Simulation summary

Formula & Space group & Case & Method & Work function [eV] \\
\hline
Ti$_{3}$IrO (titanium iridium oxide) & Cmcm, no. 63 & (110)-oriented surface & r2SCAN meta-GGA & 3.51 \\
LaCoSb$_{2}$ (lanthanum cobalt antimonide) & P4/nmm, no. 129 & (100)-oriented surface & r2SCAN meta-GGA & 3.69 \\
Fe2TcGa & I4/mmm & (110) surface & r2SCAN meta-GGA & 4.13 \\
ZrInSn intermetallic & I4$_{1}$/amd, no. 141 & (001)-oriented surface & r2SCAN meta-GGA & 3.78 \\
MgRhSb (magnesium rhodium antimonide) & F$\bar{4}$3m, no. 216 & (110)-oriented surface & DFT (PBEsol) & 4.18 \\
TiTaRu$_{2}$ intermetallic & Fm$\bar{3}$m, no. 225 & (111)-oriented surface & r2SCAN meta-GGA & 3.62 \\
CaTi$_{2}$N$_{3}$ (calcium titanium nitride) & Immm, no. 71 & (010)-oriented surface & r2SCAN meta-GGA & 2.75 \\
Ta$_{2}$AuAl$_{3}$ intermetallic & P6$_{3}$/mmc, no. 194 & (11$\bar{2}$2)-oriented surface & r2SCAN meta-GGA & 4.37 \\